Calculated properties

Within r2SCAN with spin–orbit coupling, electrons in the conduction band of Sr3Sc4O9 (R3) is found to have a maximum PF/τ at 300 K of 14 ×10¹⁰ W/(m K² s), a maximum PF/τ at 600 K of 16 ×10¹⁰ W/(m K² s) and a maximum PF/τ at 900 K of 14 ×10¹⁰ W/(m K² s).
Electrons in the conduction band of MgAgAs-type TmAuSn was studied in r2SCAN with spin–orbit coupling (remark: The undoped crystal's own electrons and holes change the coefficient by 10 μV/K or more up to 10²⁰ per cm³ at 300 K, up to 10²⁰ at 600 K and up to 10²⁰ at 900 K, and the second set's often at heavier doping and lower temperature too. Those values hang on the overlap, and on giving electrons and holes the same relaxation time. r2SCAN can close a real gap. In the DFT code and without spin-orbit coupling, HSE06 gives these bands a gap of 0.19 eV), where its (PF/τ)_max (600 K, abs(S) ≥ 100 μV/K) equals 32 ×10¹⁰ W/(m K² s) and its (PF/τ)_max (900 K, abs(S) ≥ 100 μV/K) equals 56 ×10¹⁰ W/(m K² s).